First-principles data

BaHfO<sub>2</sub>S (space group No. 99), Fe substitutional on Hf (Fe<sub>Hf</sub>), 1 in every 8 substituted
functional: DFT (PBEsol)
remark: doubtful
substitutional energy: 7.4 eV

BaAg<sub>2</sub>SnS<sub>4</sub> (space group No. 23), Bi substitutional on Sn (Bi<sub>Sn</sub>), 1 in every 4 substituted
functional: r2SCAN meta-GGA
substitutional energy: 1.7 eV

WMoN<sub>2</sub> (space group No. 194), Zr substitutional on W (Zr<sub>W</sub>), 1 in every 8 substituted
functional: DFT-LDA
remark: doubtful: it includes the strain energy of another functional's geometry
substitutional energy: -2.7 eV

NbSnS<sub>2</sub> (space group No. 194), P substitutional on S (P<sub>S</sub>), 1 in every 16 substituted
functional: MACE-MPA-0 (machine-learned potential)
substitutional energy: 1.4 eV